r2SCAN meta-GGA gives tetragonal NbNiPt14 (#123) a niobium electric field gradient (Vzz) of -1.75 ×10²¹ V/m², a ηQ(Nb) of 0.00, an unsigned quadrupole coupling constant (QCC) of Nb of 13.5 MHz, a position of the highest-frequency peak in the niobium NQR spectrum of 2.25 MHz, a nickel electric field gradient (Vzz) of 8.52 ×10²¹ V/m² and a ηQ(Ni) of 0.00.
r2SCAN+rVV10 predicts that orthorhombic Cs2Sb2Ti (#72) has a cesium electric field gradient (Vzz) of -3.88 ×10²¹ V/m², a ηQ(Cs) of 0.54, an unsigned quadrupole coupling constant (QCC) of Cs of 0.322 MHz, a position of the highest-frequency peak in the cesium NQR spectrum of 0.067 MHz, a titanium electric field gradient (Vzz) of -3.23 ×10²¹ V/m² and a ηQ(Ti) of 0.23.